## copper (Cu) (#225), periodically ordered alloy containing 1 Pd_Cu per 16 Cu lattice sites, neutral Cu15Pd cell with Im-3m symmetry, [110] tension, lateral contraction and shears free to relax
r2SCAN results
transverse strain ε_[001] under an applied tensile strain of 1%: -0.8 %
transverse strain ε_[001] under an applied tensile strain of 2.5%: -2.1 %
transverse strain ε_[001] under an applied tensile strain of 5%: -4.3 %
transverse strain ε_[001] under an applied tensile strain of 6.2%: -5.6 %
transverse strain ε_[001] under an applied tensile strain of 7.5%: -6.9 %
transverse strain ε_[001] under an applied tensile strain of 8.8%: -8.2 %

## germanium (Ge) (#227), periodically ordered alloy containing 1 Sb_Ge per 16 Ge lattice sites, charge-neutral Ge15Sb cell with R3m symmetry, under [111] uniaxial tensile stress, remaining stresses zero
r2SCAN results
transverse strain ε_[1-10] under an applied tensile strain of 1%: -0.3 %
transverse strain ε_[1-10] under an applied tensile strain of 2.5%: -0.6 %
transverse strain ε_[1-10] under an applied tensile strain of 5%: -1.0 %
transverse strain ε_[1-10] under an applied tensile strain of 7.5%: -1.3 %
transverse strain ε_[1-10] under an applied tensile strain of 10%: -1.6 %
transverse strain ε_[1-10] under an applied tensile strain of 12.5%: -1.8 %

## ruthenium (Ru) (#194), periodically ordered alloy containing 1 Si_Ru per 16 Ru lattice sites, charge-neutral Ru15Si cell with P-6m2 symmetry, under [0001] uniaxial tensile stress, remaining stresses zero
r2SCAN results
remark: run without spin, though a magnetic state lies lower at the highest stress
transverse strain ε_[2-1-10] under an applied tensile strain of 1%: -0.3 %
transverse strain ε_[2-1-10] under an applied tensile strain of 2.5%: -0.6 %
transverse strain ε_[2-1-10] under an applied tensile strain of 5%: -1.1 %
transverse strain ε_[2-1-10] under an applied tensile strain of 7.5%: -1.6 %
transverse strain ε_[2-1-10] under an applied tensile strain of 8.8%: -1.8 %
transverse strain ε_[2-1-10] under an applied tensile strain of 10%: -2.0 %

## boron arsenide (BAs) (#216), stretched along [100] with all other stress components relaxed to a constant 2 GPa hydrostatic tension, stress and strain in excess of their hydrostatic values
r2SCAN results
transverse strain ε⊥ orthogonal to [010] and the load under an applied tensile strain of 30%: -0.4 %
transverse strain ε⊥ orthogonal to [010] and the load under an applied tensile strain of 32.5%: -0.4 %
transverse strain ε⊥ orthogonal to [010] and the load under an applied tensile strain of 35%: -0.3 %
transverse strain ε⊥ orthogonal to [010] and the load under an applied tensile strain of 37.5%: -0.4 %

## NbN (Fm-3m), in tension along [211], other stresses relaxed
r2SCAN results
remark: in r2SCAN the structure is unstable, or nearly so, even before it's strained
transverse strain ε_[01-1] under an applied tensile strain of 1%: -0.3 %
transverse strain ε_[01-1] under an applied tensile strain of 2.5%: -0.7 %
transverse strain ε_[01-1] under an applied tensile strain of 5%: -1.4 %
transverse strain ε_[01-1] under an applied tensile strain of 7.5%: -2.0 %
transverse strain ε_[01-1] under an applied tensile strain of 10%: -2.5 %
transverse strain ε_[01-1] under an applied tensile strain of 12.5%: -2.9 %

## dititanium nitride (Ti2N) (#136), anti-rutile-type structure, in tension along [100], other stresses relaxed
r2SCAN results
transverse strain ε⊥ orthogonal to [010] and the load under an applied tensile strain of 30%: -4.8 %
transverse strain ε⊥ orthogonal to [010] and the load under an applied tensile strain of 32.5%: -5.0 %
transverse strain ε⊥ orthogonal to [010] and the load under an applied tensile strain of 35%: -5.1 %
transverse strain ε⊥ orthogonal to [010] and the load under an applied tensile strain of 37.5%: -5.2 %

## indium arsenide (InAs) (#216), pulled along [100] under a steady isostatic pressure of 4 GPa, otherwise free to deform, stress and strain zeroed after pressurization
r2SCAN results
transverse strain ε_[010] under an applied tensile strain of 15%: -4.9 %
transverse strain ε_[010] under an applied tensile strain of 17.5%: -5.5 %
transverse strain ε_[010] under an applied tensile strain of 20%: -6.1 %

## cobalt aluminide (CoAl) (#221), under [111] uniaxial compressive stress
r2SCAN results
remark: past the first instability in r2SCAN
transverse strain along [1-10] at 18% compressive strain: 3.4 %
transverse strain along [1-10] at 20% compressive strain: 3.9 %
transverse strain along [1-10] at 22% compressive strain: 4.4 %
transverse strain along [1-10] at 24% compressive strain: 5.0 %
transverse strain along [1-10] at 26% compressive strain: 5.8 %
transverse strain along [1-10] at 28% compressive strain: 6.5 %

## boron phosphide (BP) (#216), under uniaxial tension along [111], all other stress components relaxed
r2SCAN results
transverse strain ε⊥ orthogonal to [1-10] and the load under an applied tensile strain of 15%: -0.6 %
transverse strain ε⊥ orthogonal to [1-10] and the load under an applied tensile strain of 17.5%: -0.6 %

## equiatomic iron-cobalt (CoFe) (#221), under uniaxial tension along [111], all other stress components relaxed
PBEsol results
transverse strain ε_[1-10] under an applied tensile strain of 15%: -3.2 %
transverse strain ε_[1-10] under an applied tensile strain of 17.5%: -3.7 %

## palladium (Pd) (#225), under uniaxial tension along [100], all other stress components relaxed
r2SCAN results
remark: a lower, probably false magnetic state was set aside; past the first instability in r2SCAN
transverse strain ε⊥ orthogonal to [010] and the load under an applied tensile strain of 37.5%: -7.0 %
transverse strain ε⊥ orthogonal to [010] and the load under an applied tensile strain of 40%: -7.2 %
transverse strain ε⊥ orthogonal to [010] and the load under an applied tensile strain of 42.5%: -7.3 %
transverse strain ε⊥ orthogonal to [010] and the load under an applied tensile strain of 45%: -7.4 %

## Ta (Im-3m), in tension along [111], other stresses relaxed
r2SCAN results
remark: the structure may change to another form before the highest stress; past the first instability in r2SCAN
transverse strain ε_[1-10] under an applied tensile strain of 20%: -5.7 %

## CuBe intermetallic (#221), under uniaxial tension along [111], all other stress components relaxed
r2SCAN results
remark: past the first instability in r2SCAN
transverse strain ε_[1-10] under an applied tensile strain of 27.5%: -5.1 %
transverse strain ε_[1-10] under an applied tensile strain of 30%: -5.7 %

## platinum silicide (PtSi) (#62), MnP structure with b < a < c, under uniaxial tensile stress in the [001] direction
r2SCAN results
remark: in r2SCAN the structure is unstable, or nearly so, even before it's strained
transverse strain ε⊥ orthogonal to [100] and the load under an applied tensile strain of 1%: -0.4 %
transverse strain ε⊥ orthogonal to [100] and the load under an applied tensile strain of 2.5%: -1.1 %
transverse strain ε⊥ orthogonal to [100] and the load under an applied tensile strain of 5%: -2.0 %
transverse strain ε⊥ orthogonal to [100] and the load under an applied tensile strain of 7.5%: -2.9 %
transverse strain ε⊥ orthogonal to [100] and the load under an applied tensile strain of 10%: -3.7 %
transverse strain ε⊥ orthogonal to [100] and the load under an applied tensile strain of 11.2%: -4.1 %

## titanium nitride (TiN) (#225), periodically ordered alloy containing 1 Mo_Ti per 8 Ti lattice sites, neutral Ti7MoN8 cell of symmetry Fm-3m, in tension along [100], other stresses relaxed
r2SCAN results
transverse strain ε⊥ orthogonal to [010] and the load under an applied tensile strain of 15%: -2.2 %
transverse strain ε⊥ orthogonal to [010] and the load under an applied tensile strain of 17.5%: -2.5 %

## titanium diboride (TiB2) (#191), AlB2-type phase, stretched in the [10-10] direction under uniaxial stress conditions
r2SCAN results
transverse strain ε⊥ orthogonal to [-12-10] and the load under an applied tensile strain of 15%: -3.0 %
transverse strain ε⊥ orthogonal to [-12-10] and the load under an applied tensile strain of 16.2%: -3.3 %
transverse strain ε⊥ orthogonal to [-12-10] and the load under an applied tensile strain of 17.5%: -3.7 %

## beryllium oxide (BeO) (#186), WZ, [2-1-10] tension, other σij = 0
r2SCAN results
remark: past the first instability in r2SCAN
transverse strain ε⊥ orthogonal to [0001] and the load under an applied tensile strain of 22.5%: -6.3 %
transverse strain ε⊥ orthogonal to [0001] and the load under an applied tensile strain of 25%: -7.1 %
transverse strain ε⊥ orthogonal to [0001] and the load under an applied tensile strain of 27.5%: -8.0 %
transverse strain ε⊥ orthogonal to [0001] and the load under an applied tensile strain of 30%: -9.0 %
transverse strain ε⊥ orthogonal to [0001] and the load under an applied tensile strain of 32.5%: -10.1 %

## iron (Fe) (#229), under uniaxial tension along [110], all other stress components relaxed
PBEsol results
remark: past the first instability in PBEsol
transverse strain ε⊥ orthogonal to [001] and the load under an applied tensile strain of 15%: -0.2 %
transverse strain ε⊥ orthogonal to [001] and the load under an applied tensile strain of 17.5%: 0.2 %
transverse strain ε⊥ orthogonal to [001] and the load under an applied tensile strain of 20%: 0.7 %
transverse strain ε⊥ orthogonal to [001] and the load under an applied tensile strain of 22.5%: 1.0 %
transverse strain ε⊥ orthogonal to [001] and the load under an applied tensile strain of 25%: 1.2 %
transverse strain ε⊥ orthogonal to [001] and the load under an applied tensile strain of 27.5%: 1.3 %

## palladium monosilicide (PdSi) (#62), MnP structure with b < a < c, under uniaxial tensile stress in the [010] direction
r2SCAN results
transverse strain ε⊥ orthogonal to [100] and the load under an applied tensile strain of 1%: -0.5 %
transverse strain ε⊥ orthogonal to [100] and the load under an applied tensile strain of 2.5%: -1.1 %
transverse strain ε⊥ orthogonal to [100] and the load under an applied tensile strain of 5%: -2.2 %
transverse strain ε⊥ orthogonal to [100] and the load under an applied tensile strain of 7.5%: -3.4 %
transverse strain ε⊥ orthogonal to [100] and the load under an applied tensile strain of 10%: -4.6 %
transverse strain ε⊥ orthogonal to [100] and the load under an applied tensile strain of 12.5%: -5.7 %

## rhodium silicide (Rh2Si) (#62), Co2Si structure with b < a < c, under uniaxial tensile stress in the [010] direction
r2SCAN results
remark: past the first instability in r2SCAN
transverse strain ε_[100] under an applied tensile strain of 12.5%: -4.0 %
transverse strain ε_[100] under an applied tensile strain of 15%: -4.3 %
transverse strain ε_[100] under an applied tensile strain of 17.5%: -4.8 %
transverse strain ε_[100] under an applied tensile strain of 18.2%: -4.9 %
transverse strain ε_[100] under an applied tensile strain of 18.8%: -4.9 %
transverse strain ε_[100] under an applied tensile strain of 19.4%: -5.0 %

## silica (SiO2) (#92), tetragonal α-cristobalite, [110] tension, other five stress components relaxed
r2SCAN results
remark: past the first instability in r2SCAN
transverse strain ε⊥ orthogonal to [001] and the load under an applied tensile strain of 7.5%: 0.3 %
transverse strain ε⊥ orthogonal to [001] and the load under an applied tensile strain of 10%: 0.8 %
transverse strain ε⊥ orthogonal to [001] and the load under an applied tensile strain of 12.5%: 1.3 %
transverse strain ε⊥ orthogonal to [001] and the load under an applied tensile strain of 13.1%: 1.6 %
transverse strain ε⊥ orthogonal to [001] and the load under an applied tensile strain of 13.8%: 1.8 %
transverse strain ε⊥ orthogonal to [001] and the load under an applied tensile strain of 14.4%: 1.7 %

## tin (Sn) (#141), β-Sn structure, uniaxial tension along [100], other stress components relaxed
r2SCAN results
transverse strain ε⊥ orthogonal to [010] and the load under an applied tensile strain of 1%: -0.2 %
transverse strain ε⊥ orthogonal to [010] and the load under an applied tensile strain of 2.5%: -0.1 %
transverse strain ε⊥ orthogonal to [010] and the load under an applied tensile strain of 3.8%: 0.1 %
transverse strain ε⊥ orthogonal to [010] and the load under an applied tensile strain of 4.4%: 0.4 %
transverse strain ε⊥ orthogonal to [010] and the load under an applied tensile strain of 4.7%: 0.7 %

## zinc sulfide (ZnS) (#216), under uniaxial tension along [111], all other stress components relaxed
r2SCAN results
transverse strain ε⊥ orthogonal to [1-10] and the load under an applied tensile strain of 13.8%: -2.0 %
transverse strain ε⊥ orthogonal to [1-10] and the load under an applied tensile strain of 15%: -1.9 %
transverse strain ε⊥ orthogonal to [1-10] and the load under an applied tensile strain of 17.5%: -1.5 %

## Ni2Si (Pnma), Co2Si-type structure, axes b < a < c, in tension along [100], other stresses relaxed
r2SCAN results
transverse strain ε_[010] under an applied tensile strain of 1%: -0.3 %
transverse strain ε_[010] under an applied tensile strain of 2.5%: -0.8 %
transverse strain ε_[010] under an applied tensile strain of 3.8%: -1.2 %
transverse strain ε_[010] under an applied tensile strain of 4.4%: -1.4 %
transverse strain ε_[010] under an applied tensile strain of 5%: -1.7 %
transverse strain ε_[010] under an applied tensile strain of 6.2%: -2.1 %

## silicon (Si) (#227), periodically ordered alloy containing 1 N_Si per 16 Si lattice sites, charge-neutral Si15N cell with R3m symmetry, under [111] uniaxial tensile stress, remaining stresses zero
r2SCAN results
remark: run without spin, though a magnetic state lies lower at the highest stress; the cell distorts with no load, and only one orientation of that was followed
transverse strain ε⊥ orthogonal to [1-10] and the load under an applied tensile strain of 1%: -0.1 %
transverse strain ε⊥ orthogonal to [1-10] and the load under an applied tensile strain of 2.5%: -0.4 %
transverse strain ε⊥ orthogonal to [1-10] and the load under an applied tensile strain of 5%: -0.7 %
transverse strain ε⊥ orthogonal to [1-10] and the load under an applied tensile strain of 7.5%: -0.9 %
transverse strain ε⊥ orthogonal to [1-10] and the load under an applied tensile strain of 10%: -1.2 %
transverse strain ε⊥ orthogonal to [1-10] and the load under an applied tensile strain of 12.5%: -1.3 %

## TiAl3 (I4/mmm), D022 structure, in tension along [001], other stresses relaxed
r2SCAN results
transverse strain ε_[100] under an applied tensile strain of 15%: -1.3 %
transverse strain ε_[100] under an applied tensile strain of 17.5%: -1.3 %
transverse strain ε_[100] under an applied tensile strain of 20%: -1.4 %